DFT results

crystal  space group  system  functional  remark  result  expt.
(011)-oriented BaZn<sub>2</sub>O<sub>3</sub> surface  Immm  -  G0W0 from r²SCAN, with the vacuum from r²SCAN  about 1.4 eV more on a face of like energy  electron affinity by G0W0 at the most stable face 0.80 eV; ionisation energy by G0W0 at the most stable face 4.28 eV  -
(010)-oriented Ga<sub>2</sub>GeO<sub>5</sub> surface  P-1  -  band alignment in G0W0 (on r²SCAN's bands)  about 0.6 eV less on a face of like energy  electron affinity by G0W0 at the most stable face 4.20 eV  -
(100)-oriented Al<sub>8</sub>SiO<sub>14</sub> surface  Pmc2<sub>1</sub>  -  G0W0 from r²SCAN, with the vacuum from r²SCAN  a learned potential puts a cut that couldn't be used 1.08 J/m² lower  electron affinity by G0W0 at the most stable face 1.75 eV; ionisation energy by G0W0 at the most stable face 8.60 eV  -
moganite (SiO<sub>2</sub>)  -  (110) surface  G0W0 from r²SCAN, with the vacuum from r²SCAN  -  electron affinity by G0W0 at the most stable face 0.83 eV; ionisation energy by G0W0 at the most stable face 10.57 eV  SiO2 (amorphous): electron affinity = 0.9 eV (298 K), ionisation energy = 9.4 eV